| crystal | case | functional | remark | shortest bond from adsorbate Si to surface Mo [Å] | shortest bond from adsorbate Si to surface Si [Å] | shortest bond from adsorbate H to surface Mo [Å] | longest Si-H bond length within the adsorbate [Å] | Si-Cl bond length within the adsorbate [Å] |
|---|---|---|---|---|---|---|---|---|
| SiH3Cl(ads) on Mo3Si(110) (Si-term., 3.7 PF3/nm² preadsorbed) | 1.35 nm² cell | rev-vdW-DF2 | the layer rearranges into a higher form than its reference, and a lower one may exist | 2.59 | 2.71 | 1.81 | 1.71 | 2.10 |